HISS gives the Zr-Ag-Pd-Sn compound ZrAgPdSn (space group F-43m) (remark: doubtful) a mixing energy relative to ZrPd2Sn and ZrAg2Sn in the Fm-3m structure of -34.17 meV atom⁻¹.

HSE predicts that the Zr-Ag-Pd-Sn compound Zr4Ag3Pd5Sn4 (space group P-43m) (remark: doubtful: the cell and its end members may not have kept one structure) has a mixing energy relative to ZrPd2Sn and ZrAg2Sn in the Fm-3m structure of -36.41 meV atom⁻¹.